- elementary step *CH3CH2CH → *CH3CH2C + *H on the Si/Ti-terminated (131) facet of TiSi2 (C54 structure, a < b < c): RPBE//rev-vdW-DF2 intrinsic activation energy of the surface step, from the adsorbed reactant 0.88 eV
- acetic acid adsorbed on β-Si3N4(0001) with 6.0 NH2 and 6.0 NH per nm², non-dissociative adsorption, θ = 0.67 nm⁻²: RPA@PBEsol//r2SCAN+rVV10 (remark: not checked against measurements) adsorption energy, defined as E(adsorbate/surface) − E(surface) − E(free adsorbate) -0.56 eV
- the aqueous reaction H2SO4 + Zr(OH)3(OZr(OH)3) → Zr(OH)3(OS(O)2(OH)) + Zr(OH)4, undissociated molecules at 1 mol/L in pure water, no explicit solvent: DLPNO-CCSD(T)/CBS//B3LYP-D4 plus ωB97M-V/SMD solvation (remark: checked against only a few measurements) ΔG_rxn at 25 °C -26.8 kJ/mol
- Cl_i in a-In-Zn-O (In:Zn = 2:1), where at net charge -1 it sits as a chloride ion forming a 2.60 Å Cl–Zn bond plus 2.62 Å and 2.86 Å Cl–In bonds, electron chemical potential at the CBM, referred to (1/2)Cl2: DD-PBE0 (remark: a learned potential made the glass; not checked against measurements; one site in one model; includes a lasting rearrangement of the glass) formation energy in charge state -1 -1.29 eV
- rock salt Ga0.75Sc0.25N with Al on 25% of the cation sites, stress-free, one quasi-random Ga24Sc12Al12N48 cell: r2SCAN+rVV10 ECN of Ga 5.9, mean bond distance of Ga to its bonded neighbours 2.114 Å, ECN of Sc 5.9, mean bond distance of Sc to its bonded neighbours 2.179 Å, ECN of Al 5.9, mean bond distance of Al to its bonded neighbours 2.075 Å
- Si(001)-(2×1) surface terminated with hydrogen except at the reaction site, gain peak (mostly the Ge-H stretch of GeH bonded to two Si) in the infrared difference spectrum (after less before, reacting groups only, field normal to the surface, 20 cm-1 line width) of the step Cl* + H* → HCl(g) (with both atoms from the first of two neighbouring top atoms that aren't dimerised (SiH-Cl and GeH-H); each site atom also has an outer H), 2.4 nm² per periodic cell: r2SCAN+rVV10 (remark: not checked against measurements; this method's intensities are noisy on Si and Ge, and weak ones by twofold or more; the product may have lower forms) IR band strength gained per cell, quoted for a single line with the same peak height 25 km/mol
- gas-phase DEA reaction SiCl2I2 + e⁻ → SiClI2 + Cl⁻: PBE0-D3(BJ)//ωB97X-D3(BJ) (remark: not checked against measurements) thermochemical reaction threshold ΔE(0 K) 0.78 eV
- CH3CCHCCH* → CH2CCHCCH* + H* on Al/Co-terminated CoAl(110): harmonic transition-state theory on rev-vdW-DF2 (remark: this method missed its lab check on barriers) lg(k_fwd/s⁻¹) at 200 °C 5.9, lg(k_fwd/s⁻¹) at 300 °C 7.0, lg(k_fwd/s⁻¹) at 400 °C 7.8, lg(k_rev/s⁻¹) at 300 °C, site-normalised, unit coverages 3.4
- Σ27 (115)[1-10] symmetric tilt grain boundary in CsCl-type RuAl: r2SCAN + Landauer transport (remark: this method missed its lab check on pure metals' clean boundaries; may not be converged) spin-up specific resistance 1.64 fΩ m², spin-down areal resistance 1.49 fΩ m²
- low-density a-InGaZnO4 model with ρ = 5.53 g·cm⁻³, Zn atom (bonded to 4 O at 1.92 to 1.99 Å) (the lower in coupling of 2 such), undefected host, quenched structure no. 6: HSE06 on r2SCAN geometries (remark: such values missed their lab check; a learned potential made the glass) ⁶⁷Zn NQCC (C_Q) -16.4 MHz
- free-standing (001) slab of polar orthorhombic (Pca21) ZrO2 with 2 cation layers, c as polar axis, both surfaces F-substituted, each with 2 × (2 F for one O) per 27 Å², P+ and P− faces as cut: LDA on r2SCAN+rVV10 geometries (remark: not checked against measurements; the film left that phase as it relaxed, and what it became depends on the search) surface excess energy per unit area, averaged over the top and bottom surfaces and referenced to the crystal and free HF and H2O at 0 K -1.496 J m⁻², energy with respect to the bulk monoclinic (P21/c) phase and isolated HF and H2O molecules at 0 K -1206.2 meV per cation, vacuum level difference between the polar faces (positive minus negative) 0.00 eV
- electron-impact ion-pair formation from gas-phase IrOI2 giving IrOI⁺ and I⁻: CCSD(T)//ωB97X-D3(BJ) (remark: not checked against measurements; some of this molecule's thresholds have a large triples correction; a ground state's spin is unsure) thermochemical reaction threshold ΔE(0 K) 8.56 eV
- reaction SiH3N(C(CH3)(NCH3))(CH3)* → Me-amd* + SiH3* on Sc/Si-terminated ScSi(010) (axes c < a < b), Me-amd: N,N'-dimethylacetamidinate: harmonic transition-state theory on rev-vdW-DF2 (remark: this method missed its lab check on barriers; the program warned about an electronic state; it probably has a faster way to split) lg(k_rev/s⁻¹) at 300 °C, site-normalised, unit coverages 2.5
- methylated silica glass (SiCOH) with three Si atoms for every two methyl groups (simulation cell Si27C18O45H54), one He atom, at the bottleneck found in one amorphous cell, encircled by 13 Si and 13 O atoms, centered 1.48 Å from the closest unperturbed network atom, He and H making the closest contact at 2.21 Å: r2SCAN+rVV10 (remark: the glass is a bond-switching model) hop distance over the barrier 4.9 Å, greatest start-to-end displacement of an atom of the glass matrix in the activated hop 0.9 Å, single-hop migration barrier from the shallower site (coarser settings) 0.11 eV, diffusion barrier of that individual hop from its more stable site, with coarser settings 0.20 eV
- interstitial F in amorphous In-Ga-Zn-O with an In:Ga:Zn atomic ratio of 2:3:1, charge state -1, fluoride ion, bond lengths F–Zn 2.14 Å, F–In 2.20 and 2.29 Å: r2SCAN (remark: a learned potential made the glass) harmonic frequency of the defect's highest localized mode with the host clamped 365 1/cm, Bader charge on that F atom -0.80 e
- conversion of adsorbed N2H4 and adsorbed bromine into adsorbed NH2NH and adsorbed HBr on Mo(111): harmonic transition-state theory on r2SCAN+rVV10//rev-vdW-DF2 (remark: the same calculation in rev-vdW-DF2 missed its lab check on barriers) common logarithm of the rate constant of the forward reaction in s⁻¹ per site, at 200 °C and unit coverages -3.4, common logarithm of the rate constant of the forward reaction in s⁻¹ per site, at 300 °C and unit coverages -0.4, common logarithm of the rate constant of the forward reaction in s⁻¹ per site, at 400 °C and unit coverages 1.6, lg(k_rev/s⁻¹) at 300 °C, site-normalised, unit coverages 11.2
- a-Ga-Zn-O (cation ratio Ga:Zn = 1:1), O atom (bonded to 2 Ga and 1 Zn at 1.81 to 2.16 Å), undefected host, quenched structure no. 1: r2SCAN (remark: such values missed their lab check; a learned potential made the glass) ¹⁷O C_Q 4.68 MHz, quadrupolar asymmetry parameter ηQ 0.61
- solid Pd(C9H12F6NO2)2 (C9H12F6NO2 has SMILES COCCN=C(C)CC([O-])(C(F)(F)F)C(F)(F)F), P-1 molecular crystal with 1 formula unit in the primitive unit cell: rev-vdW-DF2 (remark: this method missed its lab check on differences between like compounds) zero-point energy difference (gas − solid) -5.6 kJ/mol
- gaseous Mo(NMe2), name: (dimethylamido)molybdenum: ωB97M-V without VV10//ωB97X-D3(BJ) (remark: not checked against measurements) mean static electronic polarisability 15.8 Å³
- gas-phase dissociative electron attachment e⁻ + NiCp(allyl) → NiCp⁻ + allyl: PBE0-D3(BJ)//ωB97X-D3(BJ) (remark: not checked against measurements; a ground state's spin is unsure) thermochemical reaction threshold ΔE(0 K) 2.13 eV
- gas-phase reaction Sn(OMe)4 + NH3 → Sn(NH2)(OMe)3 + MeOH: PBE0-D3(BJ) (remark: not checked against measurements; the saddle lies below the separated products; the reactants first form a complex; the barrier from the reactants' complex may be much higher) ΔH‡ (298 K), one step, relative to separated reactants -7.7 kJ/mol, single-step activation entropy from isolated reactants at T = 298 K, p = 1 bar -162 J/(mol K)
- the aqueous cleavage of the Si-Si bond of Si(SiH3)F2-SiH3 (a cluster model of silicon) by H2F3⁻, 3 further explicit waters, etchant at 1 mol/L, associative path: PBE0-D3(BJ)/SMD//B3LYP-D4 (remark: this method missed its lab check; the change with temperature is unreliable; rough, as its top isn't a saddle) common logarithm of the transition-state theory (TST) rate per bond per second in 1 molar etchant at 80 °C 0.8
- methylated a-SiO2 (SiOCH model) with 2.8 Si-CH3 and 1.4 OH per nm², hexanethiol adsorbed, in-plane cell area 1.45 nm²: transition-state theory on HSE06-D3(BJ)//r2SCAN+rVV10 (remark: not checked against measurements; one patch of a glass that a learned potential made; the slab may have a lower form) Ea(molecular desorption, 250 °C) in the Arrhenius rate law 0.87 eV, base-10 logarithm of the rate constant for desorption of the intact molecule in s⁻¹ at 150 °C 7.3, base-10 logarithm of the rate constant for desorption of the intact molecule in s⁻¹ at 250 °C 9.3, base-10 logarithm of the rate constant for desorption of the intact molecule in s⁻¹ at 350 °C 10.6, base-10 logarithm of the rate constant for desorption of the intact molecule in s⁻¹ at 450 °C 11.6
- bare hexagonal La2O3(0001), surface O atom (bonded to 6 La; 1.9 Å below the adsorbate-free surface's top heavy atom) beside the adsorbed product of the step Hf(NMe2)4 → Hf(NMe2)3* + NMe2*, coverage 0.83 per nm²: r2SCAN+rVV10 (remark: the product may have lower forms) minimum O–La bond length 2.59 Å, d_max(O–La) 2.96 Å
- am-Ga2O3, Ga atom (neighbours O at 1.87, 1.91 and 1.92 Å; H at 2.16 Å; nearest metal Ga at 2.81 Å; 1.84 Å from the defect) with the most spin in its sphere at an O vacancy holding one H (charge 0; as H on metal; the missing O was bonded to 3 Ga; nearest metals Ga at 1.8 Å, Ga at 1.9 Å, Ga at 2.1 Å, Ga at 3.1 Å and Ga at 3.3 Å): r2SCAN (remark: a learned potential made the glass; this form is never the stable one in HSE06) site-projected s spin magnetisation (PAW sphere) 0.119 electrons, p-projected spin density integrated over the atomic PAW sphere 0.084 electrons, d spin density integrated over the atom's PAW sphere 0.003 electrons
- gas-phase dissociative ionization e⁻ + HfCp2Me → HfCpMe + Cp⁺ + 2 e⁻: PBE0-D3(BJ)//ωB97X-D3(BJ) (remark: not checked against measurements) thermochemical reaction threshold ΔE(0 K) 12.92 eV
- CoB [Pnma], r2SCAN-optimized geometry with lattice parameters b < c < a: LAK (remark: it has a gap, or nearly one, in some functional, so may be no metal) Fermi velocity averaged over the Fermi surface 1.35 ×10⁵ m/s
- the reaction Rh(CH2CHCHCH2)(Cp)* + O* → Rh(Cp)* + CH2CHCHCH2O* on Rh(211): rev-vdW-DF2 (remark: this method missed its lab check; the path may rise further; a much lower path may exist; only an estimate, as no saddle converged) activation energy relative to the separately adsorbed reactants 1.76 eV
- 180° domain wall on (010) in polar orthorhombic (Pca21) HfO2, with the tetragonal pattern reversed and the polar layers in register, which is locally Pbca, strained across the polar axis by -1.5% along a and 0% along b: HSE06 on r2SCAN+rVV10 geometries (remark: not checked against measurements) domain wall formation energy per unit area -33.6 mJ/m², domain-wall migration barrier for a one-step move of the whole wall, oxygen crossing the cation plane 273.7 mJ/m²
- α-Co, iron on a lattice site: PBEsol (remark: the same calculation in RPBE missed its lab check) defect relaxation volume 0.8 Å³, formation energy sensitivity to equibiaxial tensile strain in the (001) plane, ∂E_form/∂ε -3 meV/%, dE_f/dε (uniaxial stress ∥ [100], tensile ε > 0) -1 meV/%
- TaC [Fm-3m], randomly placed W atoms on Ta sites, 2.9 per 100 lattice sites, or 6% of the Ta sites: PBEsol density 14.7 g/cc, volumetric strain with respect to the ideal crystal with an equal number of sites (error bar of at least 0.5 percentage points) -0.4 %
- dissociation of adsorbed CH3CH into adsorbed CH3C and H on Ru(10-15): optB88-vdW//rev-vdW-DF2 (remark: not checked against measurements) reaction energy at infinite separation of the adsorbed species -0.45 eV